First-principles data

[r²SCAN+rVV10//rev-vdW-DF2] CH3CH2O adsorbed on the Ru(0001) surface with 1.9 preadsorbed EtCp ligands per nm², in-plane cell area 1.59 nm² (remark: the same calculation in rev-vdW-DF2 missed its lab check on clean surfaces; the clean surface's cell may differ in width): change in adsorption energy relative to the clean surface (positive = weaker binding) = 0.20 eV
[optB88-vdW//rev-vdW-DF2] MoOCl4 adsorbed on Mo(110) precovered with 10.7 NH per nm², 1.12 nm² cell (remark: the same calculation in rev-vdW-DF2 missed its lab check on clean surfaces; the layer rearranges into a higher form than its reference, and a lower one may exist; an adsorbed state may be short-lived; it may split as it lands): change in adsorption energy relative to the clean surface (positive = weaker binding) = 2.54 eV